formula  symmetry  case  theory  result
tetragonal LaRe<sub>2</sub>Si<sub>2</sub>C  P4/mmm  spin-paired calculation  DFT-r2SCAN  shear modulus 116 GPa; Young's modulus 291 GPa
monoclinic Ba<sub>4</sub>Co<sub>3</sub>O<sub>9</sub>  Cm  -  r2SCAN+U  volume 14.3 Å³/atom
cubic GdAu<sub>2</sub>In  Fm-3m  -  PBEsol with Hubbard-I f levels  calculated gap in the Hubbard-I limit, where it is zero or a 4f level sets it 0.0 eV
Zn2Al2TaN5  Cc  -  DFT-r2SCAN  volume 11.6 Å³/atom